Calculations on K2BaP2 in P63/mmc (temperature: 300) with Boltzmann equation in PET-MAD, on a structure that the potential relaxed and DFT didn't yield a wave-like tunneling fraction of κ_L at room temperature from the Boltzmann transport equation with a machine learning potential of 3 %, a fractional four-phonon scattering rate Γ_4/Γ_tot of heat-carrying phonons at room temperature from the Boltzmann transport equation (BTE) using an ML interatomic potential of 7 % and a phonon MFP at 50% of cumulative κ_L at room temperature from the Boltzmann transport equation with an MLIP of 37.7 nm.
Calculations on rhombohedral AuSn3Sb6 in R-3m with DFT-PBEsol yield a ΔH_f of 0.0 eV per atom.
With r²SCAN+rVV10, we obtain for NaRhTe2 in R-3m a ΔH_f of -0.7 eV per atom.
With DFT (r2SCAN), we obtain for Li2LaPd2 in I4/mmm a ΔH_f of -0.6 eV per atom.
Calculations on monoclinic LiAg2H3S3 in Cm with DFT (r2SCAN) yield a ΔH_f of -0.3 eV per atom.
With DFT-PBE, we obtain for rhombohedral InNb2HTe4 in R3m a cell volume per atom of 26 Å³ per atom.
Calculations on BaNi2Ge2 in I4/mmm with DFT (r2SCAN) yield a hyperbolic bandwidth of 0.00 eV, a chroma in the L*a*b* color space of 11, a lightness L* of 71, an a* (CIE 1976 L*a*b*) of 9, a b* of 6 and a minimum plasma frequency over polarization directions of 3.26 eV.
Calculations on tetragonal Li2MgF4 in P4122 with DFT (r2SCAN) yield a net magnetization of 0.0 Bohr magnetons per atom.
Calculations on hexagonal KTaTe3 in P63/mmc with r²SCAN+rVV10 yield a ρ of 6.02 g/cm^3, an energy relative to competing phases of 41 meV per atom, an E_coh of 3.99 eV per atom and a DOS(E_F) of 0.40 per eV per atom.
With DFT (r2SCAN), we obtain for monoclinic Na2NbVN4 in Pc a net magnetization of 0.0 Bohr magnetons per atom.
With DFT (r2SCAN), we obtain for orthorhombic PbAlO(BO3) in Pnma (temperature: 300) a highest principal lattice thermal conductivity (LTC) at room temperature from an r2SCAN phonon BTE calculation of 6.42 W/m·K, an average lattice thermal conductivity κ_L at room temperature without isotope scattering (Boltzmann transport equation, r2SCAN) of 5.16 W/m·K, a proportion of heat-carrying phonon scattering due to four-phonon interactions in an r2SCAN BTE calculation at room temperature of 4 % and a phonon mean-free-path at a normalised accumulated thermal conductivity of 0.5 at room temperature (Peierls–Boltzmann equation, r²SCAN) of 40.1 nm.
With DFT-PBEsol, we obtain for Ti(SeO3)2 in P21 a maximum longitudinal piezoelectric constant e_33 of 1.38 C/m², a maximum longitudinal piezoelectric strain coefficient of 52.3 pC/N, a piezoelectric voltage coefficient g_33 along the direction of its maximum of 352.8 mV m/N, a max. piezoelectric shear coefficient d_shear of 47.5 pC/N, a hydrostatic piezoelectric strain constant of 37.7 pC/N and a maximum thickness-mode coupling k_t² for longitudinal bulk acoustic waves of 13.5 %.
With DFT (r2SCAN), we obtain for hexagonal Hf3ZnB4 in P-6m2 a cell volume per atom of 12 Å³ per atom.
With DFT-PBEsol, we obtain for orthorhombic Cs2Na3(CN2)2(N3) in Fmm2 a cell volume per atom of 16 Å³ per atom.
Calculations on orthorhombic NaSnAs in Pca21 with DFT (r2SCAN) yield a ρ of 4.62 g/cm^3, an energy relative to competing phases of 84 meV per atom and an E_coh of 2.74 eV per atom.
Calculations on triclinic strontium germanate in P-1 with r²SCAN+rVV10 yield a net magnetization of 0.0 Bohr magnetons per atom.
With DFT (r2SCAN), we obtain for MgNbPt in F-43m a ΔH_f of -0.3 eV per atom.
With r²SCAN+rVV10, we obtain for Hf4Al11Si in Pmmm a net magnetization of 0.0 Bohr magnetons per atom.
With r²SCAN+rVV10, we obtain for CuSe in Pmmn a minimum plasma frequency over polarization directions of 1.55 eV, a solar absorptivity of a planar surface of 50 %, a LSPR quality factor −ε′/ε″ (λ = 633 nm) of 0.48, a R(633 nm) of 40 %, a visible light transmittance of a film 10 nm thick of 77 % and a variation of reflectance R with polarisation at 633 nm of 79 points.
With DFT (r2SCAN), we obtain for rhombohedral Ti2CN in R-3m a net magnetization of 0.0 Bohr magnetons per atom.
Calculations on hexagonal GdRh3B2 in P6/mmm with DFT (r2SCAN) yield a bulk modulus B of 218 GPa.
Calculations on Yb2NiAg2Zn4 in Cm with DFT (r2SCAN) yield a ΔH_f of -0.3 eV per atom.
With DFT (r2SCAN), we obtain for orthorhombic PtAlSi in Pnma a ΔH_f of -0.6 eV per atom.
With r²SCAN+rVV10, we obtain for orthorhombic AgZnMoO4(OH) in Pnma a cell volume per atom of 12 Å³ per atom.